Simulation summary

a regular C-O bond near the interface of SiO2 on 4H-SiC(1-100), 0.4 Å into the amorphous SiO2 from interface 1, total charge 0, reaction: C-O + H2O → C-OH + H-O by RPBE (remark: one path at one site in one model; may include a change elsewhere in the stack; the products have a lower arrangement; not checked against measurements) -> final-state energy on the reaction path, measured from the unreacted neutral site and isolated H2O 1.64 eV
a regular Si-N bond near the interface of Si3N4 on the polar faces of Al0.25Ga0.75N, 1.1 Å into the amorphous Si3N4 from interface 2, the N face, (000-1), of Al0.25Ga0.75N against Si3N4, total charge 0, reaction: Si-N + H2O → Si-OH + H-N by HSE06 (remark: one path at one site in one model; the bonds that change differ from those named; an end point may not be fully relaxed; may include a change elsewhere in the stack; the path dips below its end; not checked against measurements) -> final-state energy on the reaction path, measured from the unreacted neutral site and isolated H2O -0.10 eV